We ran r²SCAN on a lead-for-gallium substitution (Pb(Ga)) (site 4 of 6) in a sheet of Ga3SeS2 (1 out of 18) and found that its substitutional energy is 2.2 eV. When orthorhombic ordered Sn0.25Ge0.75Te [Amm2, No. 38] is calculated with HISS, the computed band gap is 0.0 eV.